Simulation summary

PBEsol predicts that an Y2Ni2Ga(100) slab (Immm, orthorhombic) (6.2 Å thick film) has a surface formation energy of 1.51 J m⁻².
r2SCAN+SOC gives the (110) surface of Sc5SnBi4 (I4/m) (19.8 Å film) (remark: doubtful: it includes the strain energy of another functional's geometry) a surface formation energy of 0.80 J m⁻².
MACE-MPA-0 (machine-learned potential) predicts that a NaO2Cl(100) slab (C2/c, monoclinic) (14.5 Å thick film) has a surface formation energy of 0.26 J m⁻².
r2SCAN predicts that a TiTa2(110) slab (I4/mmm, tetragonal) (13.9 Å thick film) has a surface formation energy of 2.29 J m⁻².
HISS predicts that a SrZrPt2(110) slab (P4/mmm, tetragonal) (12.0 Å thick film) (remark: doubtful: it includes the strain energy of another functional's geometry) has a surface formation energy of 0.92 J m⁻².
SevenNet-0 (machine-learned potential) gives a Bi3Sb2Te2(110) slab (C2/m, monoclinic) (8.5 Å thick film) a surface formation energy of 0.16 J m⁻².
PBEsol+U gives the (100) surface of Ba2CuGe2O7 (P-421m) (8.5 Å film) (remark: doubtful: it includes the strain energy of another functional's geometry) a surface formation energy of 1.53 J m⁻².
r2SCAN predicts that an In2Se(001) slab (Cmcm, orthorhombic) (12.0 Å thick film) has a surface formation energy of 0.20 J m⁻².
HISS gives a ZrNi5B2(100) slab (Immm, orthorhombic) (8.4 Å thick film) (remark: doubtful: it includes the strain energy of another functional's geometry) a surface formation energy of 2.51 J m⁻².
HSE06 predicts that a Zr4VCN4(110) slab (I4mm, tetragonal) (9.0 Å thick film) (remark: doubtful: it includes the strain energy of another functional's geometry) has a surface formation energy of 1.51 J m⁻².
HISS predicts that the (11-20) surface of Ga4AlN2As3 (R3m) (7.3 Å film) (remark: doubtful: it includes the strain energy of another functional's geometry) has a surface formation energy of 0.10 J m⁻².
vdW-DF-C09 gives a ZnVO3(001) slab (P-1, triclinic) (19.9 Å thick film) (remark: doubtful: it includes the strain energy of another functional's geometry) a surface formation energy of 0.66 J m⁻².
optB88-vdW predicts that the (010) surface of Pb4SnSSe4 (C2/m) (4.3 Å film) (remark: doubtful: it includes the strain energy of another functional's geometry) has a surface formation energy of 0.38 J m⁻².
r2SCAN predicts that a Pt4CuSn(100) slab (C2/m, monoclinic) (8.8 Å thick film) has a surface formation energy of 1.43 J m⁻².
PET-MAD-S 1.6 (machine-learned potential) predicts that the (110) surface of Pd2GeSi (P4mm) (19.3 Å film) has a surface formation energy of 0.70 J m⁻².
HSE06 predicts that a Co2GaGe2(0001) slab (P-3m1, trigonal) (4.7 Å thick film) (remark: doubtful: it includes the strain energy of another functional's geometry) has a surface formation energy of 1.17 J m⁻².
r2SCAN gives a Ti3Au4Al(100) slab (I4/mmm, tetragonal) (11.0 Å thick film) (remark: doubtful: it includes the strain energy of another functional's geometry) a surface formation energy of 1.44 J m⁻².
HSE12s predicts that the (0001) surface of IrCo2Al4 (R-3m) (19.4 Å film) (remark: doubtful: it includes the strain energy of another functional's geometry) has a surface formation energy of 1.97 J m⁻².
vdW-DF2 gives an AlNbO4(100) slab (I4_1md, tetragonal) (9.7 Å thick film) (remark: doubtful: it includes the strain energy of another functional's geometry) a surface formation energy of 1.00 J m⁻².
PBEsol predicts that a beta-SbO2(001) slab (9.1 Å thick film) has a surface formation energy of 1.29 J m⁻².
LDA gives a CsBH4(001) slab (F-43m, cubic) (14.4 Å thick film) (remark: doubtful: it includes the strain energy of another functional's geometry) a surface formation energy of 0.13 J m⁻².
LDA gives a MgIn2P2(10-10) slab (P6_3/mmc, hexagonal) (6.8 Å thick film) (remark: doubtful: it includes the strain energy of another functional's geometry) a surface formation energy of 1.24 J m⁻².
HSE06 gives the (11-20) surface of HfZr2SiC4 (P3m1) (5.2 Å film) a surface formation energy of 1.68 J m⁻².
HISS predicts that a LaIrGe2(001) slab (Cmcm, orthorhombic) (8.7 Å thick film) (remark: doubtful: it includes the strain energy of another functional's geometry) has a surface formation energy of 1.22 J m⁻².
GAM gives a Pb5S2SeTe2(010) slab (C2/m, monoclinic) (8.7 Å thick film) (remark: doubtful: it includes the strain energy of another functional's geometry) a surface formation energy of 0.10 J m⁻².
r2SCAN+D3(BJ) predicts that a Mg2PbS3(11-20) slab (P-3m1, trigonal) (5.7 Å thick film) (remark: doubtful: it includes the strain energy of another functional's geometry) has a surface formation energy of 0.99 J m⁻².
r2SCAN predicts that the (110) surface of VW3 (Fm-3m) (8.8 Å film) has a surface formation energy of 3.42 J m⁻².
r2SCAN gives a B19 TiPt(110) slab (Pmma, orthorhombic) (4.7 Å thick film) a surface formation energy of 1.56 J m⁻².
MS-B86bl predicts that a Pd2In(010) slab (Pnma, orthorhombic) (8.4 Å thick film) (remark: doubtful: it includes the strain energy of another functional's geometry) has a surface formation energy of 1.28 J m⁻².
rev-vdW-DF2 predicts that a La4GaSb(100) slab (C2/c, monoclinic) (12.3 Å thick film) (remark: doubtful: it includes the strain energy of another functional's geometry) has a surface formation energy of 1.11 J m⁻².
SG4 gives the (010) surface of BaSr5O6 (C2/m) (11.0 Å film) (remark: doubtful: it includes the strain energy of another functional's geometry) a surface formation energy of 1.19 J m⁻².
PBEsol gives an ordered Tl2S0.5Se0.5(010) slab (C2/m, monoclinic) (6.5 Å thick film) a surface formation energy of 0.24 J m⁻².